DFT results

H-transfer step from adsorbed CH3CHC to the Ir(111) surface, CH3CHC* → CH2CHC* + H* by harmonic transition-state theory on rev-vdW-DF2 (remark: this method missed its lab check on barriers) => log10 of the forward rate constant in s⁻¹ (200 °C) 5.5, log10 of the forward rate constant in s⁻¹ (300 °C) 6.7, log10 of the forward rate constant in s⁻¹ (400 °C) 7.6, log10 of the backward rate constant in s⁻¹ (300 °C, per site at unit coverages) 6.7
surface reaction SiF2I2* → SiF2I* + I* on the Si-terminated PtSi(011) surface (axes b < a < c) by harmonic transition-state theory on optB88-vdW//rev-vdW-DF2 (remark: the same calculation in rev-vdW-DF2 missed its lab check on barriers; the barrier may be too low, as DFT didn't follow the whole path) => log10 of the forward rate constant in s⁻¹ (200 °C) 10.6, log10 of the forward rate constant in s⁻¹ (300 °C) 11.0, log10 of the forward rate constant in s⁻¹ (400 °C) 11.4, log10 of the backward rate constant in s⁻¹ (300 °C, per site at unit coverages) -1.9, log10 of the reaction probability per collision from the gas (300 °C) -1.1
H-transfer step from adsorbed CH3CH2CH2 to the Mo(111) surface, CH3CH2CH2* → CH3CHCH2* + H* by harmonic transition-state theory on r²SCAN+rVV10//rev-vdW-DF2 (remark: the same calculation in rev-vdW-DF2 missed its lab check on barriers) => log10 of the forward rate constant in s⁻¹ (200 °C) 9.2, log10 of the forward rate constant in s⁻¹ (300 °C) 9.9, log10 of the forward rate constant in s⁻¹ (400 °C) 10.3, log10 of the backward rate constant in s⁻¹ (300 °C, per site at unit coverages) 5.2
O-transfer step from adsorbed HCO to the Pt(111) surface, HCO* → CH* + O* by harmonic transition-state theory on RPBE//rev-vdW-DF2 => log10 of the forward rate constant in s⁻¹ (200 °C) -12.9, log10 of the forward rate constant in s⁻¹ (300 °C) -8.6, log10 of the forward rate constant in s⁻¹ (400 °C) -5.7, log10 of the backward rate constant in s⁻¹ (300 °C, per site at unit coverages) -1.2
the reaction RuCp2* → Ru(cyclo[CCHCHCHCH])(Cp)* + H* on Ru(0001) precovered with 1.3 (Cp) per nm², 1.59 nm² cell by harmonic transition-state theory on rev-vdW-DF2 (remark: this method missed its lab check on clean surfaces' barriers; may be too fast, as any rise to the separated fragments isn't counted) => log10 of the forward rate constant in s⁻¹ (200 °C) 13.0, log10 of the forward rate constant in s⁻¹ (300 °C) 13.1, log10 of the forward rate constant in s⁻¹ (400 °C) 13.1
elementary step cyclo[C(O)CH2CHCHCHCHCH2CH]* + O* -> cyclo[C(O)CH2CHCHCHCHCHCH]* + OH* on the Cu(111) surface by harmonic transition-state theory on optB88-vdW//rev-vdW-DF2 (remark: the same calculation in rev-vdW-DF2 missed its lab check on barriers) => log10 of the forward rate constant in s⁻¹ (200 °C, per site at unit coverages) 9.6, log10 of the forward rate constant in s⁻¹ (300 °C, per site at unit coverages) 10.2, log10 of the forward rate constant in s⁻¹ (400 °C, per site at unit coverages) 10.6, log10 of the backward rate constant in s⁻¹ (300 °C, per site at unit coverages) 5.2
*CH3C(CH3)NH → *CH3C(CH3)N + *H on the N/Ti-terminated TiN(100) facet by harmonic transition-state theory on RPBE//rev-vdW-DF2 => log10 of the forward rate constant in s⁻¹ (200 °C) 3.9, log10 of the forward rate constant in s⁻¹ (300 °C) 5.6, log10 of the forward rate constant in s⁻¹ (400 °C) 6.8, log10 of the backward rate constant in s⁻¹ (300 °C, per site at unit coverages) 7.6, log10 of the reaction probability per collision from the gas (300 °C) -9.5
CH3CCH(a) → CH3CC(a) + H(a) on the Al-terminated (100) face of RuAl by harmonic transition-state theory on r²SCAN+rVV10//rev-vdW-DF2 (remark: the same calculation in rev-vdW-DF2 missed its lab check on barriers; the program warned about an electronic state) => log10 of the forward rate constant in s⁻¹ (200 °C) 6.2, log10 of the forward rate constant in s⁻¹ (300 °C) 7.5, log10 of the forward rate constant in s⁻¹ (400 °C) 8.4
the reaction CHNH2* → CNH2* + H* on W(110) by harmonic transition-state theory on RPBE//rev-vdW-DF2 => log10 of the forward rate constant in s⁻¹ (200 °C) 10.7, log10 of the forward rate constant in s⁻¹ (300 °C) 11.1, log10 of the forward rate constant in s⁻¹ (400 °C) 11.4, log10 of the backward rate constant in s⁻¹ (300 °C, per site at unit coverages) 5.2
*Al(C2H5)F2 → *Al(C2H5)F + *F on the Al/Ni-terminated NiAl(110) facet by harmonic transition-state theory on r²SCAN+rVV10//rev-vdW-DF2 (remark: the same calculation in rev-vdW-DF2 missed its lab check on barriers) => log10 of the forward rate constant in s⁻¹ (200 °C) 4.5, log10 of the forward rate constant in s⁻¹ (300 °C) 6.0, log10 of the forward rate constant in s⁻¹ (400 °C) 7.1, log10 of the backward rate constant in s⁻¹ (300 °C, per site at unit coverages) 12.0, log10 of the reaction probability per collision from the gas (300 °C) 0.0
the reaction AlF* + H* → Al* + HF* on Al-terminated Al3Ti(110) by harmonic transition-state theory on rev-vdW-DF2 (remark: this method missed its lab check on barriers; a lower path, on which other bonds change too, may exist) => log10 of the forward rate constant in s⁻¹ (200 °C, per site at unit coverages) -8.5, log10 of the forward rate constant in s⁻¹ (300 °C, per site at unit coverages) -4.7, log10 of the forward rate constant in s⁻¹ (400 °C, per site at unit coverages) -2.1, log10 of the backward rate constant in s⁻¹ (300 °C, per site at unit coverages) 9.2
elementary step CH2OH* → CH2* + OH* over the Si termination of hexagonal MoSi2(10-11) by harmonic transition-state theory on RPBE//rev-vdW-DF2 (remark: the surface itself rearranges) => log10 of the forward rate constant in s⁻¹ (200 °C) 7.1, log10 of the forward rate constant in s⁻¹ (300 °C) 8.2, log10 of the forward rate constant in s⁻¹ (400 °C) 9.0
H-transfer step from adsorbed CH2C(CH)OH to the Ni(111) surface, CH2C(CH)OH* → CH2C(CH)O* + H* by harmonic transition-state theory on optB88-vdW//rev-vdW-DF2 (remark: the same calculation in rev-vdW-DF2 missed its lab check on barriers) => log10 of the forward rate constant in s⁻¹ (200 °C) 4.4, log10 of the forward rate constant in s⁻¹ (300 °C) 5.9, log10 of the forward rate constant in s⁻¹ (400 °C) 7.0, log10 of the backward rate constant in s⁻¹ (300 °C, per site at unit coverages) 5.9
CO* → C* + O* on Rh(111) by harmonic transition-state theory on rev-vdW-DF2 (remark: this method missed its lab check on barriers) => log10 of the forward rate constant in s⁻¹ (200 °C) -16.9, log10 of the forward rate constant in s⁻¹ (300 °C) -11.8, log10 of the forward rate constant in s⁻¹ (400 °C) -8.2, log10 of the backward rate constant in s⁻¹ (300 °C, per site at unit coverages) -2.7, log10 of the reaction probability per collision from the gas (300 °C) -9.9
the reaction COOH* → CO* + OH* on Mo/N-terminated β-Mo2N(001) by harmonic transition-state theory on RPBE//rev-vdW-DF2 => log10 of the forward rate constant in s⁻¹ (200 °C) 12.1, log10 of the forward rate constant in s⁻¹ (300 °C) 12.3, log10 of the forward rate constant in s⁻¹ (400 °C) 12.5, log10 of the backward rate constant in s⁻¹ (300 °C, per site at unit coverages) 5.5
CH2NH2* → CH2NH* + H* on Si-terminated HfSi(210) (b < c < a) by harmonic transition-state theory on RPBE//rev-vdW-DF2 => log10 of the forward rate constant in s⁻¹ (200 °C) 3.9, log10 of the forward rate constant in s⁻¹ (300 °C) 5.5, log10 of the forward rate constant in s⁻¹ (400 °C) 6.6, log10 of the backward rate constant in s⁻¹ (300 °C, per site at unit coverages) 4.5